Computed values

Within HSE06, a defect pair of Ga at a substitutional site and Se at a substitutional site (Ga_Si–Se_Si) in diamond cubic elemental silicon (charge 0, spin 1/2, about C3v symmetry, nucleus: Si with 4 Si at 2.36 Å, 4.49 Å from the atom with the most spin, mean of 3 alike) (remark: probably depends on the cell's size; the isotropic part lacks core polarization) is found to have an isotropic ²⁹Si hyperfine coupling a of -10.2 MHz and an axial ²⁹Si hyperfine coupling b (A∥ = a + 2b) of 0.07 MHz.
aqueous [HgBr(H2O)5]⁺ (octahedral, singlet) was studied in ωB97M-V/SMD//B3LYP-D4 with 12 explicit outer waters, where its total intrinsic atomic orbital charge on the outer waters equals 0.33 e.
Within r2SCAN, an O atom (of a hydroxyl; neighbours Ga at 2.03 Å (which has 3 O), Ga at 2.05 Å (5 O), Ga at 2.18 Å (5 O); H at 0.987 Å; 0.99 Å from the defect) at interstitial H (charge -1; as a hydroxyl; nearest metals Ga at 2.5 Å, Ga at 2.5 Å, Ga at 2.6 Å, Ga at 2.6 Å and Ga at 3.0 Å) in amorphous ternary oxide containing indium and gallium in a mole ratio of 1 to 5 (remark: not checked against measurements; a learned potential made the glass; metals trap two of the electrons, and in HSE06 such forms are almost never as stable as charge +1; without the cell's charged background, about 0.2 eV higher per unit of positive charge; with the core hole its sign may differ) is found to have an initial-state O 1s binding-energy shift (relative to its element's mean in the defect-free film) of 0.99 eV and an initial-state O 1s binding-energy shift (relative to the same atom without the defect) of 1.39 eV.
Within r2SCAN ΔSCF on HSE06 geometries, an O atom (bonded to 4 Hf at 2.14 to 2.27 Å; 2.4 Å from the defect's centre; 5.1 Å into the monoclinic HfO2 from the interface) at an O vacancy (charge 0; 5.9 Å into the monoclinic HfO2 from the interface) in a stack of monoclinic HfO2(001) on amorphous SiO2 (remark: atoms' shifts narrowly missed their lab check; one small model of the interface) is found to have a core-level O 1s binding-energy shift (relative to the same atom without the defect) of 0.11 eV.